Compound  Symmetry  Method  Remark  Energy of formation [eV per atom]
orthorhombic Ca₂BiPO₆  Cmc2₁  MACE-MPA-0+D3(BJ) (machine-learned potential)  -  -2.8
orthorhombic Ge₂SeTe  Pmc2₁  mBEEF  doubtful: it includes the strain energy of another functional's geometry  0.0
tetragonal intermetallic YScRuAg  P4mm  optB88-vdW  doubtful: it includes the strain energy of another functional's geometry  -0.5
Co3NiPt4Se16  P1  HSE06  doubtful: it includes the strain energy of another functional's geometry  -0.4
orthorhombic CdZn₃Se₂Te₂  Amm2  PET-OMat-S+D3(BJ) (machine-learned potential)  -  -0.5
monoclinic SrSbO₃  C2/m  SevenNet-l3i5 (machine-learned potential)  -  -2.0
tetragonal intermetallic ZrAgAl  I4mm  LDA  doubtful: it includes the strain energy of another functional's geometry  -0.3
Ti2Al  Pnma  HSE06  doubtful: it includes the strain energy of another functional's geometry  -0.3
monoclinic SbAsO₃  P2₁/c  r2SCAN+D3(BJ)  -  -1.4
cubic Ni₆InGaN (nickel indium gallium nitride)  F4̄3m  MACE-MPA-0 (machine-learned potential)  -  -0.2
tetragonal Sr₄Ir₄Ga₂SiGe  I4mm  HSE06  doubtful: it includes the strain energy of another functional's geometry  -0.7
orthorhombic SrCa₄Bi₂O₂ (strontium calcium bismuth oxide)  Pmm2  SCAN  -  -1.9
hexagonal Ta₃W₄N₇ (tantalum tungsten nitride)  P6̄m2  rSCAN  doubtful: it includes the strain energy of another functional's geometry  -0.7
orthorhombic intermetallic CoGaSn  Ima2  PET-OMat-S (machine-learned potential)  -  -0.1
Y2VO5  C2/c  r2SCAN+rVV10  -  -3.5
monoclinic Mo₂AsS₂  P2₁/m  HSE06  doubtful: it includes the strain energy of another functional's geometry  -0.7